Compound  System  Functional  Remark  Cation interlayer relaxation Δd_1,2 vs. bulk (counted from the surface inward, top and bottom averaged) [%]  Cation interlayer relaxation Δd_2,3 vs. bulk (counted from the surface inward, top and bottom averaged) [%]
a free-standing (-111) film of 5 cation layers cut from monoclinic (P21/c) ZrO2  with 5 H2O taken up on each face per 44 Å² cell  r2SCAN+rVV10  not checked against measurements  -0.1  0.3
free-standing (111) slab of monoclinic (P21/c) Hf0.5Zr0.5O2 with 5 cation layers  Hf and Zr in alternate planes, bare  r2SCAN+rVV10  this method missed its lab check  -0.2  0.2
freestanding HfO2 membrane with (101) faces and 5 cation layers, derived from the tetragonal P42/nmc polymorph  indexed on a 3.6 × 3.6 × 5.2 Å cell, with 2 H2O taken up on each face per 45 Å² cell  r2SCAN+rVV10  not checked against measurements; it may have no barrier to the lower form; only metastable  0.5  0.1